With rSCAN, we obtain for YPb3 (Pm-3m) (remark: doubtful: it includes the strain energy of another functional's geometry) a formation energy of -0.40 eV per atom. As measured, it has a formation enthalpy of -112.1 kJ/mol (direct isoperibol calorimetry).

With PBE, we obtain for C15 TaCo2 a formation energy of -0.20 eV per atom.

Calculations on Sr2HfTiO6 (I4/m) with r2SCAN yield a formation energy of -3.60 eV per atom.

With PBE, we obtain for TaVO5 (I4mm) a formation energy of -2.35 eV per atom.

With PBE, we obtain for Ge2HfTiO6 (P4/mmm) a formation energy of -2.08 eV per atom.

Calculations on γ-magnesium hydride (Pbcn) (started as Pca21) with PET-OMAD-S (machine-learned potential) yield a formation energy of -0.21 eV per atom. In experiments on MgH2 (phase not stated), the formation enthalpy is -76 kJ/mol (from standard enthalpy of decomposition to metal and H2).

With r2SCAN, we obtain for HfSn2N4 (Pm) (remark: doubtful: it includes the strain energy of another functional's geometry) a formation energy of -0.42 eV per atom.

With LDA, we obtain for Zr5C2As3 (R-3m) a formation energy of -1.03 eV per atom.

With PW91, we obtain for zinc-blende SiGe (F-43m) a formation energy of 0.04 eV per atom.

With PBEsol, we obtain for ordered Ta0.25Nb0.75Bi (Pmm2) a formation energy of 0.38 eV per atom.

Calculations on Zr2TaMoC4 (C2/m) with PET-OMat-S (machine-learned potential) yield a formation energy of -0.65 eV per atom.

With r2SCAN, we obtain for Pb2Zn2S3Se (P3m1) a formation energy of -0.65 eV per atom.